First-principles data

At the r2SCAN with HSE06 band edges level, BaSi₆ on top of Si(100), with Hf segregated at the interface (remark: this method failed its lab check) shows an electron barrier of 0.13 eV and a hole barrier of 0.98 eV.

At the r2SCAN+rVV10 level, an Ir(111) coating on ZnGa₂O₄(001) (remark: this method failed a lab check: a work of adhesion's change between two substrates) shows a work of separation of 1.28 J/m², a work of adhesion (at most twice the metal's surface energy) of 1.28 J/m² and a contact angle of 124 degrees.

At the r2SCAN+rVV10 with HSE06 band edges level, HfNI on PtSTe shows an electron barrier from the lower sheet into the upper of -0.167 eV.

At the r2SCAN+rVV10 level, a film of IrO₂(100) on CeO₂(110) shows a shortest distance across of 1.90 Å and an interface dipole of 2.43 eV.

According to r2SCAN+rVV10 with HSE06 band edges, Fm-3m Pd(111) on C2/m GaTe(20-1) (remark: this method failed a lab check: a barrier's change between two metals on one substrate) has an electron barrier of 0.95 eV and a hole barrier of 0.70 eV.

At the r2SCAN+rVV10 with HSE06 band edges level, the bcc W(110)/ScAl₃N₄(010) [wurtzite (11-20)] interface (remark: this method failed a lab check: a barrier's change between two metals on one substrate) shows an electron barrier of 2.22 eV and a hole barrier of 2.82 eV.

According to r2SCAN+rVV10, a film of TiSi₂(010) [Fddd] on Cr₅B₃(101) has a work of separation of 4.19 J/m², a shortest distance across of 1.92 Å and a contact potential of -0.34 eV.

At the r2SCAN+rVV10 level, a film of VIr₃(110) on CaTiO₃(100) shows a shortest distance across of 1.76 Å and an interface dipole of 0.12 eV.